Computed values

PET-OMat-S (machine-learned potential) run on Ga3Al3B2P8 (#160) finished: formation energy = -0.32 eV/atom
GGA-PBEsol run on Mg5IrPd4 (#123) finished: formation energy = -0.61 eV/atom
PET-OMat-S (machine-learned potential) run on V2Se3 (#11) finished: formation energy = -0.72 eV/atom
r²SCAN run on B7N4P3 (#44) finished: formation energy = -0.46 eV/atom
mBEEF run on ordered Mg0.8Zn0.2Se (#119) (remark: doubtful: it includes the strain energy of another functional's geometry) finished: formation energy = -1.28 eV/atom
MACE-MPA-0 (machine-learned potential) run on Y3WHf3N8 (#166) finished: formation energy = -1.55 eV/atom
rVV10 run on HfTa2WC4 (#8) (remark: doubtful: it includes the strain energy of another functional's geometry) finished: formation energy = -0.48 eV/atom
r²SCAN run on tripotassium hydrogen diselenate (K3HSe2O8) (#12) finished: formation energy = -1.37 eV/atom
MACE-MPA-0 (machine-learned potential) run on Pd3PtSi8 (#12) finished: formation energy = -0.30 eV/atom
HSE06+D3(BJ) run on Bi5SbSe3Te6 (Cm) (remark: doubtful: it includes the strain energy of another functional's geometry) finished: formation energy = -0.27 eV/atom
r2SCAN+SOC run on antimony(III) selenide (Sb2Se3) (#11) (remark: doubtful: it includes the strain energy of another functional's geometry) finished: formation energy = -0.23 eV/atom [measured: Sb2Se3 (Pnma): formation enthalpy -127.7 kJ/mol, or -0.2647 eV/atom (298 K)]
HSE run on Sc4ZrN4 (#87) (remark: doubtful: it includes the strain energy of another functional's geometry) finished: formation energy = -1.81 eV/atom
HSE run on Cd4ZnS3Se2 (#8) finished: formation energy = -0.79 eV/atom
PBEsol+D3(BJ) run on Hg3Zn2Se2Te3 (#8) (remark: doubtful: it includes the strain energy of another functional's geometry) finished: formation energy = -0.13 eV/atom
PET-OMat-S (machine-learned potential) run on MgLa12In3 (#123) finished: formation energy = -0.23 eV/atom
SCAN run on Ba4SeSTe2 (#25) finished: formation energy = -2.19 eV/atom